Computed values

- Si6C5Ge (space group C222), neutral silicon vacancy (V_Si) (4-fold site), 48-atom cell, from the pure elements: r²SCAN E_f 5.87 eV
- ordered ZnSe0.8Te0.2 (space group Imm2), neutral lithium interstitial (Li_i), 30-atom cell, from the pure elements: r²SCAN+SOC (remark: doubtful: it includes the strain energy of another functional's geometry) E_f 0.78 eV
- Ba3RuCu2O9 (space group P-3m1), neutral hydrogen interstitial (H_i), 30-atom cell, from the pure elements: MACE-MPA-0 (machine-learned potential) E_f -1.37 eV
- In3Ga3As4Sb2 (space group Pmm2), neutral antimony-on-gallium antisite (Sb_Ga) (site 1 of 3), 24-atom cell, from the pure elements: PET-MAD-S 1.6 (machine-learned potential) E_f 2.15 eV
- V6WO12 (space group R-3), neutral oxygen self-interstitial (O_i), 38-atom cell, from the pure elements: r²SCAN+D3(BJ)-ATM E_f -2.46 eV
- ordered Mg0.5Zn0.5O (space group P2/m), neutral fluorine interstitial (F_i), 32-atom cell, from the pure elements: r²SCAN E_f 2.46 eV
- YSc4AlN6 (space group Pm), neutral aluminum-on-scandium antisite (Al_Sc) (site 2 of 4), 24-atom cell, from the pure elements: vdW-DF3-opt1 (remark: doubtful: it includes the strain energy of another functional's geometry) E_f 2.18 eV
- HfWRuC (space group P-6m2), neutral W interstitial, 32-atom cell, from the pure elements: r²SCAN E_f 1.94 eV
- In3Ga4AlP8 (space group Pm), neutral phosphorus vacancy (V_P) (site 2 of 8), 32-atom cell, from the pure elements: r²SCAN E_f 4.05 eV
- Na2SrPbCl6 (space group R3), neutral sodium vacancy (V_Na) (site 1 of 2), 40-atom cell, from the pure elements: r²SCAN E_f 4.98 eV
- YRh4Ga2Al (space group R-3m), neutral rhodium vacancy (V_Rh) (11-fold site), 32-atom cell, from the pure elements: PET-OMat-S (machine-learned potential) E_f 1.02 eV
- SrMg9Pd3 (space group P-1), neutral magnesium vacancy (V_Mg) (next to 7 Mg and 3 Pd), 26-atom cell, from the pure elements: vdW-DF-cx (remark: doubtful: it includes the strain energy of another functional's geometry) E_f 1.11 eV
- Mg5Rh6Bi (space group C2/m), neutral magnesium-on-rhodium antisite (Mg_Rh) (8-fold site), 36-atom cell, from the pure elements: OFR2 (remark: doubtful: it includes the strain energy of another functional's geometry) E_f 0.37 eV
- Sc4RhZnGa2 (space group R-3m), neutral gallium vacancy (V_Ga), 32-atom cell, from the pure elements: HSE06 (remark: doubtful: it includes the strain energy of another functional's geometry) E_f 1.82 eV
- CrPd9Cu2 (space group P4/mmm), neutral palladium-on-chromium antisite (Pd_Cr), 48-atom cell, from the pure elements: MACE-MPA-0 (machine-learned potential) (remark: not the ground state) E_f 0.29 eV
- Cu4GaP10 (space group R3m), neutral copper vacancy (V_Cu) (4-fold site), 30-atom cell, from the pure elements: PET-MAD-S 1.6 (machine-learned potential) E_f 1.62 eV
- MnWO4 (space group Cmcm), neutral hydrogen interstitial (H_i), 36-atom cell, from the pure elements: HSE06 (remark: not the ground state) E_f 1.27 eV
- SnGe4O9 (space group C2), neutral tin-on-germanium antisite (Sn_Ge) (site 1 of 3), 28-atom cell, from the pure elements: PET-MAD-S 1.6 (machine-learned potential) E_f 0.31 eV
- ordered Si0.5Ge0.3125Sn0.1875 (space group P3m1), neutral germanium vacancy (V_Ge) (site 5 of 5), 64-atom cell, from the pure elements: PET-OMat-S (machine-learned potential) E_f 2.44 eV
- MgCdZn4O6 (space group Pm), neutral oxygen vacancy (V_O) (site 4 of 6), 24-atom cell, from the pure elements: mBEEF (remark: doubtful: it includes the strain energy of another functional's geometry) E_f 2.78 eV
- Ta3V8Au (space group P3m1), neutral tantalum vacancy (Vac_Ta) (next to 4 Ta and 12 V), 36-atom cell, from the pure elements: r²SCAN E_f 6.03 eV
- Mg8AuAl2 (space group Immm), neutral gold vacancy (V_Au), 44-atom cell, from the pure elements: HSE06 (remark: doubtful: it includes the strain energy of another functional's geometry) E_f 2.00 eV
- La2YRh4Sb3 (space group P-4m2), neutral rhodium self-interstitial (Rh_i), 30-atom cell, from the pure elements: r²SCAN+D3(BJ) (remark: doubtful: it includes the strain energy of another functional's geometry) E_f -0.58 eV
- Y2Ni2O7 (space group Fd-3m), neutral Y vacancy, 44-atom cell, from the pure elements: r²SCAN E_f 13.99 eV
- Ag2CuSnSe4 (space group I-4), neutral copper-on-tin antisite (Cu_Sn), 32-atom cell, from the pure elements: GAM (remark: doubtful: it includes the strain energy of another functional's geometry) E_f 1.64 eV
- Ti5NbIr6 (space group Immm), neutral iridium vacancy (V_Ir) (next to 5 Ir, 2 Nb and 6 Ti), 24-atom cell, from the pure elements: HSE06 (remark: doubtful: it includes the strain energy of another functional's geometry) E_f 3.75 eV
- Cs2K2HgAs2 (space group R-3m), neutral Cs-on-K antisite, 28-atom cell, from the pure elements: PBEsol E_f 0.00 eV
- Cd2Hg2Se3Te (space group P1), neutral selenium vacancy (V_Se) (site 1 of 3), 32-atom cell, from the pure elements: PBEsol E_f 1.98 eV
- NiBiAsO5 (space group P-1), neutral bismuth vacancy (V_Bi), 32-atom cell, from the pure elements: PBEsol E_f 3.79 eV
- Hf4TiCN4 (space group I4/m), neutral Ti-on-Hf antisite, 30-atom cell, from the pure elements: HSE06 (remark: doubtful: it includes the strain energy of another functional's geometry) E_f 0.11 eV
- NaSeAsS (space group Cc), neutral arsenic vacancy (V_As), 32-atom cell, from the pure elements: r²SCAN E_f 1.85 eV
- GaAlB2P4 (space group Pm), neutral aluminum-on-gallium antisite (Al_Ga), 64-atom cell, from the pure elements: WC (remark: doubtful: it includes the strain energy of another functional's geometry) E_f -0.36 eV